a (110)-oriented B2 FeRh surface was studied in r2SCAN meta-GGA, where its specific surface energy equals 2.1 J/m2.